MS2 gives FeNbSb [F$\bar{4}$3m, no. 216] a volume per atom of 17.0 Å3/atom.
r2SCAN+D3(BJ) gives Ga$_{3}$InTe$_{4}$ [P3m1, no. 156] a volume per atom of 31.7 Å3/atom.